DFT results

We ran r²SCAN on trigonal ordered PtSe1.6Te0.4 in P3m1 and found that its DOS within ~0.4 eV of EF is 0.292 states/eV per atom. When the Hf_Sc defect in tetragonal ScPdIn5 in P4/mmm (substitution level 1/4) is calculated with HSE06, the DOS within ~0.4 eV of EF is 0.336 states/eV per atom. When the Bi_Pd^{0} defect (site 7 of 7) in orthorhombic Pd14CuBi in Amm2 (32-atom simulation cell) is calculated with r2SCAN+SOC, the DOS within ~0.4 eV of EF is 1.109 states/eV per atom. We ran HSE06 on monoclinic TiNiAl5 in Cm and found that its DOS within ~0.4 eV of EF is 0.369 states/eV per atom. We ran r2SCAN+rVV10 on tetragonal MgNiP in P4/nmm and found that its DOS within ~0.4 eV of EF is 0.522 states/eV per atom. We ran r2SCAN+rVV10 on a neutral Te vacancy in HfTe2 in P-3m1 (under -2.4% of biaxial strain in the (0001) plane, 27-atom cell) (remark: doubtful) and found that its DOS within ~0.4 eV of EF is 0.416 states/eV per atom. We ran r2SCAN+SOC on the V_Au^{0} defect in tetragonal Au2Cu2Sn in P4/mbm (30-atom simulation cell) and found that its DOS within ~0.4 eV of EF is 0.276 states/eV per atom. When monoclinic IrPd3Ni4Si8 in Cm is calculated with HISS, the DOS within ~0.4 eV of EF is 0.200 states/eV per atom. We ran r²SCAN on the Cu_Co defect in cubic Zr2Co6B in Fm-3m (substitution level 1/24) and found that its DOS within ~0.4 eV of EF is 0.413 states/eV per atom, its spin polarization around the Fermi energy is -51.97 %, its total spin magnetic moment of the cell is 9.451 μ_B and its largest atomic spin magnetic moment is 0.920 μ_B. We ran LDA on the Zn_Ag defect (next to 5 Ag and 7 Au) in monoclinic Au7Ag5 in C2/m (substitution level 1/15) (remark: doubtful) and found that its DOS within ~0.4 eV of EF is 0.242 states/eV per atom. We ran PBEsol on Sn substituting for Al (site 4 of 4) in IrCu2Al9 in P4/mmm (1 in 36) and found that its DOS within ~0.4 eV of EF is 0.344 states/eV per atom. We ran HSE06 on a neutral Y-on-In antisite in Y5InAl2 in Fmmm (32-atom cell) and found that its DOS within ~0.4 eV of EF is 0.831 states/eV per atom.